First-principles data

At the PBEsol level, Ca-site Mg in rhombohedral calcium copper selenide CaCu3Se3 (#148) (1 in every 4 substituted) shows an energy of substitution of 1.79 eV. At the r²SCAN level, a neutral Zn vacancy in ZnAs2 (I4122) (24-atom cell) shows an average nearest-neighbor outward relaxation at the defect site of 0.089 Å and a maximum change in position of a host atom of 0.110 Å.